Within PBEsol, CoCuP [P4/nmm] is found to have a calculated energy band gap of 0.0 eV.
The (101) facet of Fe8Si (iron silicide) [I4/mmm, No. 139] (9.3-Å-thick slab) was studied in LDA, where its calculated energy band gap equals 0.0 eV.
Within r2SCAN, the (100) facet of Fe2Co2Ni intermetallic [I4mm, No. 107] (7.4-Å-thick slab) is found to have a calculated energy band gap of 0.0 eV.
The (100) facet of Ti2Al5 intermetallic [C2/m, No. 12] (17.0-Å-thick slab) was studied in HSE06, where its calculated energy band gap equals 0.0 eV.